| formula | symmetry | case | theory | result |
|---|---|---|---|---|
| Hg3Zn5S5Se3 | P3m1 | +1% biaxial strain in the (0001) plane | hybrid DFT (HSE06) | calculated E_gap 0.8 eV |
| SbNiF6 | R-3 | at 3 GPa | DFT-LDA | mean density of states in a window of roughly ±0.2 eV centred on EF 0.360 states/eV per atom; spin polarization ratio near the Fermi energy -46.29 %; largest atomic spin magnetic moment 1.466 μB |